First-principles data

With mBEEF, we obtain for AlCu5 (space group P-62m, hexagonal) a density of states within about 0.4 eV of the Fermi level of 0.275 states/eV per atom. With r²SCAN, we obtain for RhMn3Ti2Zr2 (space group P4mm, tetragonal) (superlattice with 2/2 periodicity) (remark: doubtful) a reflectance at 589 nm of 51.62 %, a refractive index at 193 nm of 1.145 and an extinction coefficient at 193 nm of 2.218. Calculations on a sheet of TaSe2 (two layers, parallel, Se over Ta) with r2SCAN+rVV10 yield a density of states within about 0.2 eV of the Fermi level of 0.556 states/eV per atom. Calculations on indium vanadate (space group I4_1/a, tetragonal) with sX-LDA yield a median energy of the optical transitions of 7.534 eV. Calculations on GaNiRuLi (space group F-43m, cubic) with M11-L yield a density of states within about 0.4 eV of the Fermi level of 0.613 states/eV per atom. Calculations on GaAlPt2Co2Mn2 (space group Pmn2_1, orthorhombic) (superlattice with 2/2 periodicity) with PET-OMat-S (machine-learned potential) yield a formation energy of -0.47 eV per atom. With PBEsol, we obtain for In4PN2Sb (space group I-4, tetragonal) a formation energy of 0.06 eV per atom. Calculations on TaHfO4 (space group P2/m, monoclinic) with r2SCAN+D3(BJ) yield a lattice constant a of 4.330 Å, a lattice constant b of 3.176 Å, a lattice constant c of 5.536 Å, a density of 9.239 g/cm³, a mean distance to the nearest neighbour of 2.065 Å and a β of the conventional cell of 90.92 °.